Mo(PF)F* fragmentation step giving MoF* + PF* on an Mo(110) slab by rev-vdW-DF2 => Mo–P distance in the transition state, breaking bond 4.18 Å, abs(ν_imag) at the TS, rigid slab 65 cm^-1, net adsorbate charge at the transition state from Bader analysis -0.76 e, ZPVE correction to the forward barrier height 0.00 eV